Relaxed structures from a DFT study of Al(N(CH3)2)3 adsorbed on Al/Ni-terminated NiAl(110) precovered with 8.5 CO per nm²

They can include metastable forms and reference structures, such as a clean host or a free molecule. Learned potentials proposed many of the starting structures, and made any amorphous part.

A slab (Al57C20H18N3Ni56O14), relaxed in rev-vdW-DF2 with the first 56 atoms held:
168
Lattice="14.112 0 0 -4.704 11.6418 0 0 0 30" pbc="T T F"
Ni 0 0 6
Ni 7.056 0 6
Al 4.704 0.832 6
Al 11.76 0.832 6
Ni 2.352 1.663 6
Ni 9.408 1.663 6
Al 0 2.495 6
Al 7.056 2.495 6
Ni 4.704 3.326 6
Ni 11.76 3.326 6
Al 2.352 4.158 6
Al 9.408 4.158 6
Ni 0 4.989 6
Ni 7.056 4.989 6
Al -2.352 5.821 6
Al 4.704 5.821 6
Ni 2.352 6.652 6
Ni 9.408 6.652 6
Al 0 7.484 6
Al 7.056 7.484 6
Ni -2.352 8.316 6
Ni 4.704 8.316 6
Al 2.352 9.147 6
Al 9.408 9.147 6
Ni 0 9.979 6
Ni 7.056 9.979 6
Al -2.352 10.81 6
Al 4.704 10.81 6
Ni 3.528 0 8.037
Ni 10.584 0 8.037
Al 1.176 0.832 8.037
Al 8.232 0.832 8.037
Ni 5.88 1.663 8.037
Ni 12.936 1.663 8.037
Al 3.528 2.495 8.037
Al 10.584 2.495 8.037
Ni 1.176 3.326 8.037
Ni 8.232 3.326 8.037
Al -1.176 4.158 8.037
Al 5.88 4.158 8.037
Ni 3.528 4.989 8.037
Ni 10.584 4.989 8.037
Al 1.176 5.821 8.037
Al 8.232 5.821 8.037
Ni -1.176 6.652 8.037
Ni 5.88 6.652 8.037
Al 3.528 7.484 8.037
Al 10.584 7.484 8.037
Ni 1.176 8.316 8.037
Ni 8.232 8.316 8.037
Al -1.176 9.147 8.037
Al 5.88 9.147 8.037
Ni -3.528 9.979 8.037
Ni 3.528 9.979 8.037
Al 1.176 10.81 8.037
Al 8.232 10.81 8.037
Ni 9.406 1.667 10.025
Ni 4.702 3.332 10.02
Ni -0.003 4.986 10.031
Ni 9.406 6.655 10.043
Ni 4.705 8.318 10.035
Ni 0.001 9.979 10.035
Ni -4.703 11.64 10.031
Al 4.712 0.835 10.084
Al 11.761 0.831 10.085
Ni 2.359 1.667 10.098
Al -0.001 2.494 10.084
Al 7.053 2.491 10.087
Ni 11.756 3.324 10.098
Al 2.35 4.158 10.083
Al 9.405 4.158 10.083
Ni 7.046 4.981 10.097
Al 4.701 5.822 10.083
Al 11.759 5.82 10.084
Ni 2.347 6.651 10.089
Al -0.003 7.484 10.082
Al 7.056 7.479 10.08
Ni -2.348 8.317 10.093
Al 2.353 9.147 10.078
Al 9.414 9.146 10.081
Ni 7.062 9.977 10.089
Al -2.35 10.812 10.08
Al 4.711 10.81 10.082
Ni 2.36 11.641 10.097
Al 1.141 0.813 12.063
Al 8.286 0.845 12.071
Al 3.574 2.528 12.071
Al 10.546 2.463 12.074
Al 5.833 4.128 12.079
Al -1.146 4.179 12.07
Al 1.134 5.799 12.061
Al 8.256 5.833 12.066
Al 3.556 7.509 12.056
Al 10.562 7.46 12.067
Al 5.865 9.112 12.059
Al -1.143 9.175 12.072
Al 1.15 10.779 12.067
Al 8.277 10.822 12.064
Ni 3.504 0.052 12.203
Ni 5.93 1.605 12.246
Ni 12.902 1.702 12.226
Ni 1.208 3.284 12.224
Ni 8.192 3.359 12.217
Ni 10.607 4.945 12.223
Ni 3.486 5.039 12.221
Ni 5.9 6.609 12.222
Ni -1.205 6.691 12.229
Ni 1.199 8.278 12.215
Ni 8.225 8.334 12.214
Ni -3.492 9.945 12.226
Ni 3.515 10.008 12.212
Ni 5.929 11.583 12.225
C 3.376 0.312 13.946
C 6.12 1.315 13.972
C 12.77 1.863 13.984
C 1.309 3.135 13.984
C 8.026 3.545 13.966
C 10.685 4.789 13.983
C 3.284 5.295 13.96
C 5.959 6.51 13.986
C -1.328 6.852 13.987
C 1.311 8.116 13.971
C 8.184 8.418 13.98
C -3.357 9.833 13.987
C 3.447 10.132 13.973
C 6.135 11.301 13.958
O 3.295 0.492 15.087
O 6.259 1.109 15.11
O 12.677 1.963 15.132
O 1.376 3.044 15.135
O 7.909 3.66 15.112
O 10.731 4.686 15.134
O 3.141 5.465 15.095
O 5.991 6.451 15.14
O -1.408 6.956 15.136
O 1.384 8.008 15.12
O 8.163 8.467 15.135
O -3.264 9.768 15.137
O 3.409 10.209 15.127
O 6.278 11.11 15.091
H 5.19 3.999 16.044
H 4.136 2.634 16.518
H -0.533 10.029 16.526
H 9.68 0.723 16.802
C 4.799 3.422 16.907
H 1.217 10.002 16.878
H 8.789 2.243 17.085
C 0.229 10.215 17.31
C 9.078 1.286 17.54
H 4.18 4.123 17.5
H 2.754 0.128 17.616
H 7.165 4.548 17.55
Al 6.226 1.099 17.718
N 5.877 2.86 17.694
H 4.107 10.25 17.816
N 0.158 11.576 17.803
N 7.91 0.527 17.951
H 0.042 9.474 18.114
C 6.708 3.879 18.306
C 3.563 0.261 18.361
H 9.744 1.502 18.399
C 3.559 10.889 18.536
H 3.538 1.304 18.709
H 7.517 3.425 18.894
H 2.663 10.345 18.864
H 6.112 4.52 18.986
H -1.383 11.25 19.223
H 4.216 11.022 19.418

A slab (Al57C20H18N3Ni56O14), relaxed in rev-vdW-DF2 with the first 56 atoms held:
168
Lattice="14.112 0 0 -4.704 11.6418 0 0 0 30" pbc="T T F"
Ni 0 0 6
Ni 7.056 0 6
Al 4.704 0.832 6
Al 11.76 0.832 6
Ni 2.352 1.663 6
Ni 9.408 1.663 6
Al 0 2.495 6
Al 7.056 2.495 6
Ni 4.704 3.326 6
Ni 11.76 3.326 6
Al 2.352 4.158 6
Al 9.408 4.158 6
Ni 0 4.989 6
Ni 7.056 4.989 6
Al -2.352 5.821 6
Al 4.704 5.821 6
Ni 2.352 6.652 6
Ni 9.408 6.652 6
Al 0 7.484 6
Al 7.056 7.484 6
Ni -2.352 8.316 6
Ni 4.704 8.316 6
Al 2.352 9.147 6
Al 9.408 9.147 6
Ni 0 9.979 6
Ni 7.056 9.979 6
Al -2.352 10.81 6
Al 4.704 10.81 6
Ni 3.528 0 8.037
Ni 10.584 0 8.037
Al 1.176 0.832 8.037
Al 8.232 0.832 8.037
Ni 5.88 1.663 8.037
Ni 12.936 1.663 8.037
Al 3.528 2.495 8.037
Al 10.584 2.495 8.037
Ni 1.176 3.326 8.037
Ni 8.232 3.326 8.037
Al -1.176 4.158 8.037
Al 5.88 4.158 8.037
Ni 3.528 4.989 8.037
Ni 10.584 4.989 8.037
Al 1.176 5.821 8.037
Al 8.232 5.821 8.037
Ni -1.176 6.652 8.037
Ni 5.88 6.652 8.037
Al 3.528 7.484 8.037
Al 10.584 7.484 8.037
Ni 1.176 8.316 8.037
Ni 8.232 8.316 8.037
Al -1.176 9.147 8.037
Al 5.88 9.147 8.037
Ni -3.528 9.979 8.037
Ni 3.528 9.979 8.037
Al 1.176 10.81 8.037
Al 8.232 10.81 8.037
Ni 7.056 -0.001 10.034
Ni 2.355 1.664 10.028
Ni 11.762 3.325 10.025
Ni 7.056 4.988 10.033
Ni 2.351 6.653 10.037
Ni -2.353 8.318 10.038
Ni 7.055 9.975 10.034
Ni 0.003 0 10.09
Al 4.705 0.832 10.084
Al 11.761 0.83 10.08
Ni 9.412 1.667 10.097
Al 0.002 2.495 10.082
Al 7.056 2.495 10.083
Ni 4.703 3.327 10.095
Al 2.349 4.158 10.084
Al 9.409 4.159 10.084
Ni -0.006 4.987 10.098
Al 4.703 5.821 10.084
Al 11.757 5.821 10.085
Ni 9.405 6.652 10.091
Al -0.001 7.483 10.083
Al 7.053 7.484 10.084
Ni 4.703 8.317 10.092
Al 2.353 9.148 10.084
Al 9.408 9.147 10.08
Ni 0.003 9.979 10.092
Al -2.348 10.81 10.082
Al 4.704 10.812 10.083
Al 8.199 0.813 12.066
Al 1.219 0.85 12.061
Al 3.491 2.474 12.068
Al 10.626 2.525 12.072
Al -1.22 4.131 12.075
Al 5.911 4.182 12.068
Al 1.203 5.843 12.068
Al 8.192 5.805 12.067
Al 3.496 7.465 12.069
Al 10.609 7.51 12.064
Al -1.201 9.123 12.066
Al 5.905 9.174 12.068
Al 1.209 10.833 12.069
Al 8.203 10.783 12.059
Ni 10.556 0.049 12.219
Ni 12.976 1.612 12.206
Ni 5.85 1.707 12.222
Ni 8.265 3.29 12.218
Ni 1.137 3.368 12.226
Ni 3.551 4.951 12.22
Ni 10.544 5.041 12.229
Ni -1.153 6.612 12.222
Ni 5.846 6.693 12.226
Ni 8.249 8.284 12.222
Ni 1.152 8.352 12.222
Ni 3.555 9.946 12.225
Ni -3.547 10.011 12.217
Ni -1.142 11.603 12.225
C 13.179 1.325 13.938
C 10.452 0.245 13.973
C 5.746 1.881 13.98
C 8.393 3.122 13.974
C 0.992 3.525 13.983
C 3.64 4.784 13.98
C 10.375 5.281 13.974
C -1.055 6.455 13.981
C 5.721 6.843 13.985
C 8.318 8.176 13.986
C 1.05 8.499 13.983
C 3.676 9.806 13.985
C -3.615 10.118 13.982
C -1.019 11.449 13.983
O 10.385 0.377 15.12
O 13.324 1.13 15.069
O 5.679 1.993 15.128
O 8.478 3.014 15.122
O 0.892 3.621 15.131
O 3.697 4.676 15.129
O 10.261 5.441 15.114
O -0.994 6.354 15.131
O 5.638 6.937 15.133
O 8.358 8.111 15.139
O 0.984 8.593 15.132
O 3.757 9.72 15.134
O -3.656 10.182 15.135
O -0.937 11.352 15.132
H 11.46 3.034 16.291
H -1.722 4.31 17.118
H 12.91 2.608 17.242
C 12.031 3.267 17.213
H 11.819 0.274 17.316
H 9.425 3.851 17.545
H 8.756 11.281 17.614
C 7.735 11.366 18.035
H 7.33 10.337 18.114
N 11.214 3.099 18.401
C 10.078 4.005 18.424
H 10.404 5.065 18.402
N 12.448 0.387 19.329
H 9.471 3.851 19.327
Al 11.557 1.899 19.686
H -4.517 11.214 19.96
C 8.548 11.318 20.305
H 8.164 10.294 20.484
H 11.113 4.327 21.173
H 13.267 0.208 21.267
N 11.019 2.227 21.363
H 10.814 0.191 21.883
C 10.846 3.558 21.913
H 9.8 3.739 22.232
C 10.701 1.19 22.327
H 9.657 1.281 22.687
H 11.487 3.712 22.804
H 11.357 1.244 23.22
